According to AM05, CaRh3Ge2 (space group P6/mmm) (remark: doubtful: the k-mesh, or the interpolation on it, may be too coarse) has a near-Fermi-level density of states (DOS, window half-width ≈ 0.2 eV) of 0.325 states/eV per atom.
According to PBEsol+DMFT, Ti2VSi2 (space group P4/mbm) has a long-time d-shell moment in the paramagnet (maximum over sites) of 0.316 Bohr magnetons, a largest instantaneous d-shell magnetic moment of 1.945 Bohr magnetons and a quasiparticle mass enhancement 1/Z of 1.268.
At the PBEsol level, lanthanum ruthenium silicide (LaRu₂Si) (space group Cmcm) (pressurized to 16 GPa) shows an atomic volume of 17 Å³/atom.
At the CHGNet 0.3.0 (machine-learned potential) level, scandium nickel indium oxide (Sc₂NiInO₆) (space group R3) shows an atomic volume of 12 Å³/atom.